According to r²SCAN+rVV10, a surface Rh atom (bonded to 9 Rh, and to Cl of the adsorbate; 0.1 Å above the adsorbate-free surface's top heavy atom; one of 6 alike) beside reacted Cl2 (split into 2 × Cl (on Rh)) on bare Rh(111) (coverage 1.01 per nm²) (remark: other products may be lower) has a shortest Rh–Rh bond length of 2.64 Å, a Rh-Rh bond length (max) of 2.71 Å and a Rh–Cl(ads) bond length of 2.44 Å.